| Crystal | Case | Functional | Remark | Result |
|---|---|---|---|---|
| amorphous HfO2 on an amorphous In3GaZn2O8 substrate | O atom (bonded to 4 Hf at 2.10 to 2.17 Å; 3.4 Å from the defect's centre; 5.7 Å into the amorphous HfO2 from the interface) at interstitial H (charge +1; 5.6 Å into the amorphous HfO2 from the interface) in a stack | r2SCAN ΔSCF on HSE06 geometries | atoms' shifts narrowly missed their lab check; one small model of the interface | XPS binding-energy shift of O 1s from the same atom's defect-free value 0.37 eV |
| amorphous ternary oxide containing gallium and zinc in a mole ratio of 1 to 1 | O atom (neighbours Ga at 1.84 Å (which has 4 O), Ga at 1.92 Å (4 O), Zn at 1.98 Å (3 O); 2.45 Å from the defect) at an O vacancy holding one H (charge +1; as H on metal; the missing O was bonded to 1 Ga and 3 Zn; nearest metals Zn at 1.9 Å, Zn at 1.9 Å, Ga at 2.0 Å, Zn at 2.4 Å and Zn at 3.7 Å) | r2SCAN ΔSCF | not checked against measurements; a learned potential made the glass; without the cell's charged background, about 0.2 eV higher per unit of positive charge | O 1s XPS binding energy shift vs. the mean over O atoms in the defect-free film 0.04 eV |